DFT results

* hydroxylated α-cristobalite SiO2(101) (single silanols, 4.9 OH/nm²), band of the Si-O stretch of O bonded to Al and Si (mixed with the Al-O stretch of O bonded to Al and Si; one mode per cell) at the reacting site after the step Al-O-H* + HfCl4 → Al-O-HfCl3* + HCl (earlier: AlMe3 monomer binds at O-H and loses Me as CH4, then H2O replaces the grafted group's Me with OH, releasing CH4 (twice)), cell area 1.6 nm²: rev-vdW-DF2 (remark: the product may have lower forms) mean bond distance of the stretching bonds 1.599 Å